Compound & Symmetry & Case & Functional & Remark & Result \\
\hline
InGaZnO4 in the amorphous phase & - & O atom (bonded to 4 In at 2.12 to 2.30 Å), defect-free, quenched sample 8 & r2SCAN with semicore states & such values missed their lab check; a learned potential made the glass & ¹⁷O QCC (C_Q) -1.21 MHz \\
3C-SiC & F-43m & interstitial H, 3C polytype, charge 0, spin 1/2, about Cs symmetry, nucleus: Si with 1 H at 1.66 Å and 3 C at 1.82 Å, with the most spin & PBEsol on HSE06 geometries & this charge is never the stable one; the cell is far too small for this state; the isotropic part lacks core polarization & A_iso(²⁹Si) -30.3 MHz; silicon-29 dipolar hyperfine coupling constant (A∥ − A_iso)/2 -14.3 MHz \\
m-HfO2 & - & substitutional beryllium on the hafnium site, net spin 0 μB at charge 0 and 1 μB at charge -1, in a metastable form at charge -1 & HSE06 hybrid DFT & it has rearranged away from the named sites; the same atoms are lower as another defect; one charge is never the lowest (negative U); the carrier changes its orbital on the way; one vibration describes it poorly; the host also self-traps holes; from an extrapolated curve; such barriers missed their lab check, and real ones can be far lower & non-radiative hole-capture barrier by Marcus theory, starting from charge state -1 0.17 eV \\
2H-MoS2 & P63/mmc & Ru on Mo's site & G0W0@r2SCAN + r2SCAN+rVV10 relaxation energies & less sure for a partly filled d or f shell; a lower state may be missing; not converged with the cell's size; not checked against measurements & acceptor level (0/1-) above Ev 1.23 eV \\
gas-phase dissociation GeEtCl3⁻ → GeCl3⁻ + C2H5 & - & - & ωB97M-V//ωB97X-D3(BJ) & not checked against measurements & dissociation energy at 0 K 0.62 eV \\
the aqueous conversion of [Sc(NH3)(OH)(H2O)4]²⁺ (octahedral, singlet) to [Sc(NH3)(OH)(H2O)5]²⁺ (pentagonal bipyramidal, singlet) & - & balanced by liquid water & ωB97M-V/SMD//B3LYP-D4 with no outer waters & not checked against measurements & standard Gibbs energy change at 25 °C 12.3 kJ/mol \\
Al(Me-amd)Cl2 adsorbed on Al/Ir-terminated IrAl(110) & - & Me-amd: N,N'-dimethylacetamidinate & rev-vdW-DF2 & - & maximum C-N bond length within the adsorbate 1.49 angstrom; C–C bond length in the adsorbate 1.51 angstrom; maximum Al-Cl bond length within the adsorbate 2.25 angstrom \\
gaseous Bi(SiH3) & - & name: (silyl)bismuth & ωB97M-V//ωB97X-D3(BJ) & - & ground-state spin multiplicity (2S + 1) 3 \\
zinc-blende GaAs & F-43m & Cd on Ga's site, charge -1, no free-carrier scattering, 1e20 defects/cm³ & r2SCAN + T-matrix and Boltzmann transport & this method missed its lab check on dopants that give free carriers & mean rate of pure mass-difference scattering of phonons by defects at 0.5 THz 0.0043 ns⁻¹; mean rate of pure mass-difference scattering of phonons by defects at 1 THz 0.094 ns⁻¹; mean rate of pure mass-difference scattering of phonons by defects at 1.5 THz 0.98 ns⁻¹; mean rate of pure mass-difference scattering of phonons by defects at 2 THz 10 ns⁻¹; mean rate of pure mass-difference scattering of phonons by defects at 3 THz 8.5 ns⁻¹; mean rate of pure mass-difference scattering of phonons by defects at 4 THz 1.8 ns⁻¹ \\
solution-phase reaction H3PO4 + Ti(OH)3(OHf(OH)3) = P(O)(OH)2(OHf(OH)3) + Ti(OH)4 (forward direction, solvent: water) & - & undissociated molecules at 1 mol/L in pure water, no explicit solvent & ωB97M-V/C-PCM//B3LYP-D4 & checked against only a few measurements & Gibbs free energy change for the reaction at 25 °C -2.4 kJ/mol \\
transition state for the gas-phase abstraction reaction PtCl2(CO)2 + SiH3 → PtCl(CO)2 + SiH3Cl & - & doublet path & ωB97X-D3(BJ) & - & spin density summed over the first reactant's atoms 0.89 \\
clean (0001) facet of Ru & - & reaction Et2S → C4H9S* + H* (by C-H scission; Et2S = diethyl sulfide), 1.01 nm² cell & optB88-vdW//r2SCAN+rVV10 & not checked against measurements & reaction energy from the separated reactants to the adsorbed products, with the surface annealed -2.25 eV \\